With transition-state theory on r²SCAN+rVV10, we obtain for a single Ta atom adsorbed on Mo(110) (remark: this method missed its lab check on barriers) a jump rate per path along the easiest diffusion direction at 25 °C of 1000 s⁻¹, a jump rate per path along the easiest diffusion direction at 100 °C of 70000 s⁻¹, a jump rate per path along the easiest diffusion direction at 250 °C of 8.6e+06 s⁻¹ and a jump rate per path along the easiest diffusion direction at 400 °C of 1.2e+08 s⁻¹.